Cs2LiVO4 (space group Pmn21) / r2SCAN meta-GGA / calculated density: 4.37 g cm⁻³ / signed distance to the hull of all other phases (positive above): 35 meV atom⁻¹ / E_coh per atom: 4.79 eV atom⁻¹
Sn3Sr5 (space group I4/mcm) / r2SCAN meta-GGA / magnetic moment: 0.0 Bohr magnetons per atom
CuLa2 (space group Pnma) / linear response in PBEsol / total EPC strength: 0.95
SnCa3H2 (space group Cmcm) / r2SCAN meta-GGA / magnetic moment: 0.0 Bohr magnetons per atom
rocksaline MoMgN2 / r2SCAN meta-GGA / phonon thermal conductivity κ_ph in the direction where it is highest, from the Boltzmann equation with r2SCAN at 300 K: 67.02 W m-1 K-1 / Λ at κ_cum/κ_L = 0.5 (r2SCAN phonon BTE, 300 K): 83.6 nm / isotopically pure average lattice thermal conductivity at 300 K (r2SCAN, BTE): 66.84 W m-1 K-1 / 4-phonon to total scattering rate ratio for heat-carrying modes (phonon BTE, r2SCAN, 300 K): 2 %
BaCdTe2 (space group I4/mcm) / r2SCAN+rVV10 / calculated VBM–CBM gap: 1.5 eV
Bi4Te2O9Br2 (space group P4mm) / r2SCAN+rVV10 / enthalpy of formation: -1.3 eV atom⁻¹
CdI2-type hafnium(IV) sulfide / r2SCAN meta-GGA / m_e*: 0.64 m_0
CdZr2N (space group P63/mmc) / r2SCAN meta-GGA / enthalpy of formation: -1.1 eV atom⁻¹
Sr2YSbO6 (space group R-3) / r2SCAN meta-GGA / magnetic moment: 0.0 Bohr magnetons per atom
Pt6IrMg (space group Fm-3m) / r2SCAN meta-GGA / mean imaginary relative permittivity ε″ due to interband transitions in the 800–2500 nm range: 49.9 / ⟨σ_abs⟩/V over the 700–1350 nm band for a small sphere in H₂O: 2.1 μm² per μm³ / ⟨σ_abs⟩/V over the 400–700 nm band for a small sphere in H₂O: 13.9 μm² per μm³
MgLiPS4 (space group I-4) / r2SCAN meta-GGA / magnetic moment: 0.0 Bohr magnetons per atom